DFT results

Compound & System & Functional & Remark & Result \\
\hline
(100)-oriented Si$_{0.5}$Ge$_{0.5}$ with a 2×1 surface whose dimer atoms each carry one H & etch step (*Ge)2(*GeH)SiH + H2O(g) → (*Ge)(*GeH)SiH(OH) + *GeH (H2O breaking the Si-Ge back bond), Si site with initial bond lengths Si-H 1.49 Å and Si-Ge 2.38, 2.39, 2.45 Å, breaking the 2.39 Å bond, 1.22 nm² cell & transition-state theory on rev-vdW-DF2//r²SCAN+rVV10 & r2SCAN+rVV10 missed its lab check on barriers; one random arrangement of the alloy & log10 of the rate of passage through the TS in s⁻¹ per free site from the gas-phase reactant at 1 Torr and 25 °C -16.1; log10 of the rate of passage through the TS in s⁻¹ per free site from the gas-phase reactant at 1 Torr and 250 °C -8.3; log10 of the rate of passage through the TS in s⁻¹ per free site from the gas-phase reactant at 1 Torr and 600 °C -4.0; log10 of the rate constant in s⁻¹ for reaction from the adsorbed state at 25 °C -10.5; log10 of the rate constant in s⁻¹ for reaction from the adsorbed state at 250 °C -1.6 \\
bare Mo(110) & N atom (in C4H12NSi; bonded to 2 C and Si, and to Mo of the surface) of reacted SiMe3(NMe2) (split into C4H12NSi (on Mo) and CH3 (on Mo)), coverage 0.89 per nm² & RPBE ΔSCF on r²SCAN+rVV10 geometries & not checked against measurements; other products may be lower & N 1s BE shift from N attached to 2 C and one Si in TMSDMA vapor, after addition of the adsorbate-free substrate's work function -0.10 eV \\
gas-phase reaction Rh(CO)3(NO) → Rh(CO)2(NO) + CO & - & a collision-limit estimate on CCSD(T)//PBE0-D3(BJ) & not checked against measurements; a large T1 diagnostic & maximum possible log10 k∞ at 200 °C, k∞ in s⁻¹ 8.0; maximum possible log10 k∞ at 300 °C, k∞ in s⁻¹ 9.8; maximum possible log10 k∞ at 400 °C, k∞ in s⁻¹ 11.1 \\
clean copper (111) surface & ordered monolayer of the alcohol C12H26O (R-OH → RO* + ½ H2, R = dodecyl), packing density 4.55 molecules/nm², 1 per supercell & optB88-vdW on rev-vdW-DF2 geometries & not checked against measurements; noisy by about 0.05 eV & work function of the unfunctionalized surface 5.06 eV \\